DFT results

Within r2SCAN meta-GGA, orthorhombic RbNa₂PO₄ (Pna2₁) (remark: without LO-TO splitting) is found to have a top zone-centre optical mode of 1084 1/cm.

Within r2SCAN meta-GGA, the (101̄2) surface of trigonal V-Mn-Co-Al compound V₂Mn₅Co₂Al₃ (P3̄m1) is found to have a surface energy of 2.10 J m⁻².

Within TASK, tetragonal CeZr₇O₁₆ (cerium zirconium oxide) (P4̄m2) is found to have a theoretical bandgap energy of 2.58 eV.

Within HSE06+D3, baddeleyite-type titanium(IV) oxide is found to have a theoretical lowest direct bandgap of 3.93 eV, a D_calc of 4.74 g/cm^3 and an energy above the convex hull of competing phases of 24 meV atom⁻¹. When TiO2 (P21/c) is measured, the density is 4.72 g/cm³ (akaogiite). When TiO2 (anatase, I41/amd) is measured, the smallest direct gap is 3.5 eV.

1T-hafnium(IV) sulfide was studied in HSE06+D3, where its theoretical lowest direct bandgap equals 2.67 eV, its D_calc equals 6.32 g/cm^3 and its energy above the convex hull of competing phases equals -80 meV atom⁻¹. Experimentally, it has a density of 6.03 g/cm³ (hexagonal, theoretical density).

cubic Tl₂GaSn(AsO₄)₃ (P2₁3) (temperature: 300) was studied in r2SCAN meta-GGA, where its highest principal lattice thermal conductivity (LTC) at room temperature from an r2SCAN phonon BTE calculation equals 1.06 W m⁻¹ K⁻¹, its isotopically pure average lattice thermal conductivity at room temperature (r2SCAN, BTE) equals 1.06 W m⁻¹ K⁻¹, its fractional four-phonon contribution to the inverse lifetime of heat-carrying phonons at room temperature from Boltzmann transport theory at the r2SCAN level equals 21.6 %, its Λ at κ_cum/κL = 0.5 (r2SCAN phonon BTE, 300 K) equals 32.7 nm, its phononic thermal conductivity κph parallel to the crystallographic a axis at room temperature from the BTE at the r2SCAN level equals 1.06 W m⁻¹ K⁻¹ and its b-axis lattice thermal conductivity at room temperature from the Boltzmann transport equation with r2SCAN equals 1.06 W m⁻¹ K⁻¹.

Within r2SCAN meta-GGA, RbSb2O4(PO4) (C2/c) is found to have a formation energy from the elements of -1.93 eV per atom.

cubic Y₃InAs₄ (yttrium indium arsenide) (Pm3̄m) was studied in r2SCAN meta-GGA, where its formation energy from the elements equals -1.33 eV per atom.

Bi2Po5 (R-3m) was studied in r²SCAN+D4, where its D_calc equals 9.57 g/cm^3, its energy above the convex hull of competing phases equals 79 meV atom⁻¹ and its total DOS at the Fermi energy equals 0.57 per eV per atom.

The (001) surface of monoclinic MgAl₂Ta₂O₉ (magnesium aluminum tantalum oxide) (Cc) was studied in r2SCAN meta-GGA (remark: may be polar), where its surface energy equals 1.54 J m⁻².

Within r2SCAN meta-GGA, tetragonal Ru₄AlGe₃ (ruthenium aluminum germanide) (P4/mmm) is found to have a shear modulus G of 65 GPa and a Young's modulus E of 179 GPa.

monoclinic ScGaTi₄Nb₂O₁₆ (P2) was studied in r2SCAN meta-GGA, where its D_calc equals 4.84 g/cm^3, its energy above the convex hull of competing phases equals 23 meV atom⁻¹ and its E_coh per atom equals 6.62 eV per atom.

Within r2SCAN meta-GGA, BO (Immm) (remark: with a line 85% as strong at 1349 cm⁻¹) is found to have a wavenumber of the most intense Raman band above 50 cm⁻¹ of 139 1/cm.

Within HSE06 hybrid DFT, Na2O2 (P63/mmc) is found to have a theoretical bandgap energy of 3.77 eV.

tetragonal MgFe₃Al₂Si₂N₈ (P4̄) was studied in r2SCAN meta-GGA, where its D_calc equals 4.04 g/cm^3, its energy above the convex hull of competing phases equals 78 meV atom⁻¹, its E_coh per atom equals 5.32 eV per atom and its total DOS at the Fermi energy equals 0.44 per eV per atom.

tetragonal MgHg₂CdS₄ (magnesium mercury cadmium sulfide) (I4̄2m) was studied in ensemble Monte Carlo (on r²SCAN's valleys corrected by HSE06), where its percentage fall in electron velocity from its maximum on doubling the field equals 28 %, its peak electron drift velocity equals 1.85 10⁷ cm/s, its field E at which electron vd reaches 90% of v_max equals 48 kV/cm, its electron mobility parallel to the electric field (Monte Carlo) equals 380 cm² V⁻¹ s⁻¹, its electric field at peak electron drift velocity equals 63 kV/cm and its average electron energy at 100 kV/cm equals 0.910 eV.

trigonal LiNb₅C₄O₂ (P3̄m1) was studied in r2SCAN meta-GGA, where its V/N equals 10.9 Å^3/atom.

TeO2 (I41md) was studied in HSE06 hybrid DFT, where its net magnetic moment μ equals 0.00 μB/atom.

Within r²SCAN+rVV10, Ni2IrPt2 (C2/m) is found to have a formation energy from the elements of -0.01 eV per atom.

rhombohedral ordered Mg₀.₇₅Cd₀.₂₅S (R3̄m) was studied in HSE06 hybrid DFT, where its theoretical bandgap energy equals 2.89 eV.

The (010) surface of Cs4Te2Se3S (Pm) was studied in r²SCAN+rVV10, where its surface energy equals 0.47 J m⁻².

Within HSE06 hybrid DFT, Cs2CuNbTe4 (Fddd) is found to have a theoretical bandgap energy of 1.45 eV.

monoclinic SrLaVO₅ (strontium lanthanum vanadium oxide) (P2₁/c) was studied in r2SCAN meta-GGA, where its scattering efficiency S of the strongest band at Raman shifts above 50 cm⁻¹ equals 118.2 10⁻⁹ per cm and steradian, its total Raman scattering efficiency above 50 cm⁻¹ (excluding LO modes) equals 830.4 10⁻⁹ per cm and steradian, its area of the dominant Raman line normalised to that of the whole spectrum equals 14 % and its highest Γ-point phonon frequency without LO–TO splitting equals 929 1/cm.

InSnTaO6 (P312) (temperature: 300) was studied in r2SCAN meta-GGA, where its highest principal lattice thermal conductivity (LTC) at room temperature from an r2SCAN phonon BTE calculation equals 18.05 W m⁻¹ K⁻¹, its isotopically pure average lattice thermal conductivity at room temperature (r2SCAN, BTE) equals 17.49 W m⁻¹ K⁻¹, its fractional four-phonon contribution to the inverse lifetime of heat-carrying phonons at room temperature from Boltzmann transport theory at the r2SCAN level equals 2.9 %, its Λ at κ_cum/κL = 0.5 (r2SCAN phonon BTE, 300 K) equals 66.8 nm, its phononic thermal conductivity κph parallel to the crystallographic a axis at room temperature from the BTE at the r2SCAN level equals 17.00 W m⁻¹ K⁻¹ and its b-axis lattice thermal conductivity at room temperature from the Boltzmann transport equation with r2SCAN equals 17.00 W m⁻¹ K⁻¹.